optPBE-vdW predicts that LaFe2Ga in No. 194 (cell parameters taken from LaFe2Si) has a net magnetization of 0.58 Bohr magnetons per atom.

DFT-PBEsol gives BaCaRh2O8 in No. 5 a net magnetization of 0.17 Bohr magnetons per atom.

DFT-PBEsol gives CdSr2MnO5 in No. 71 (remark: not the ground state) a net magnetization of 0.33 Bohr magnetons per atom.

DFT (r2SCAN) gives LaMnC2 in No. 76 a net magnetization of 0.57 Bohr magnetons per atom.

DFT (r2SCAN) predicts that Cr2FePt9 in P4/mmm has a net magnetization of 0.92 Bohr magnetons per atom.

DFT (r2SCAN) predicts that MgCr5Se8 in F-43m has a net magnetization of 1.14 Bohr magnetons per atom.

DFT-PBEsol predicts that ErAgS2 in I41md has a net magnetization of 0.68 Bohr magnetons per atom.

hybrid DFT (HSE06) gives AuNi2IO6 in No. 146 a net magnetization of 0.40 Bohr magnetons per atom.

HISS predicts that MnRu4Pb3 in I4/mmm has a net magnetization of 0.00 Bohr magnetons per atom.

HISS predicts that CeIrSn3 in No. 107 (cell parameters taken from CeIrGe3) has a net magnetization of 0.20 Bohr magnetons per atom.

DFT (r2SCAN) gives Fe5Ga3 in No. 65 a net magnetization of 1.41 Bohr magnetons per atom.

TASK gives Cr3Ge in No. 225 a net magnetization of 0.68 Bohr magnetons per atom.

hybrid DFT (HSE06) predicts that CrHfCN in I-4m2 has a net magnetization of 0.70 Bohr magnetons per atom.

hybrid DFT (HSE06) predicts that PbMnWO6 in No. 149 (two-up, two-down spin sequence) has a net magnetization of 0.00 Bohr magnetons per atom.

HSE06+D3 gives alpha-O in C2/m (+1% uniaxial strain along [010]) (remark: doubtful: a reported test of magnetic order or of stability may not show what is said of it) a net magnetization of 1.00 Bohr magnetons per atom.

PBEsol+U predicts that Rb2MnCl6 in Fm-3m (spins tetrahedral) has a net magnetization of 0.00 Bohr magnetons per atom.